DFT results

PET-OMAD-S (machine-learned potential) predicts that In$_7$NP$_6$ (space group I$\bar{4}$m2) (remark: without LO-TO splitting) has a highest zone-center phonon of 402 cm⁻¹. optB88-vdW predicts that S3SeVW (space group P3m1, No. 156) has a magnetic moment of 0.11 μB per atom. PET-MAD-S 1.6 (machine-learned potential) predicts that nickel germanide (NiGe) (space group P4/nmm) (ε$_{biax}$ = -3% in the (110) plane) has a lowest optical phonon at the zone centre (negative if imaginary) of 100.7 cm⁻¹. r²SCAN predicts that PbHgSnS3 (space group P3m1) has a formation energy of -0.37 eV per atom. r²SCAN predicts that V2Ir3Al (space group P4/mmm) has a lattice constant a of 2.799 Å, a lattice constant c of 10.41 Å, a density of 14.36 g/cm³ and a mean distance to the nearest neighbour of 2.620 Å. HSE06 predicts that Cu$_3$Ti (space group Pm$\bar{3}$m) (remark: doubtful) has a lowest optical phonon at the zone centre (negative if imaginary) of 115.3 cm⁻¹. vdW-DF predicts that RuMoP (space group P$\bar{6}$2m) (remark: doubtful: the average over energy may be far from the value at the Fermi level itself, and can even change the other way) has a density of states within about 0.2 eV of the Fermi level of 1.035 states/eV per atom. PBEsol gives Co$_4$RhV (space group F$\bar{4}$3m) (remark: doubtful) a volume of 11.5 Å³ per atom. r²SCAN predicts that GaZnPdBa (space group R3m) has a formation energy of -0.54 eV per atom. r²SCAN gives W$_4$S$_3$Se$_5$ (space group P3m1) (ε$_{biax}$ = +2.4% in the (0001) plane) a computed band gap of 0.15 eV. PBEsol predicts that MgPb2Br5Cl (space group Cm) has a bulk modulus of 17 GPa. r²SCAN predicts that SrMg$_2$S$_3$ (space group P$\bar{3}$m1) has a bulk modulus of 69 GPa.